When monoclinic Mg3 N6 Ti1 Zr2 [C2/m, No. 12] is calculated with HSE06, the calculated electronic band gap is 1.73 eV.